Al1 B1 P2 (100) [C2/m], 17.7 Å film by PBE -> surface energy 0.69 J/m2